| compound | space group | functional | V/N [Å³ per atom] |
|---|---|---|---|
| BaMg3Ga2 | C2/m | MACE-MPA-0 (machine-learned potential) | 26.1 |
| Ca3SeTe2 | P-3m1 | DFT-LDA | 27.9 |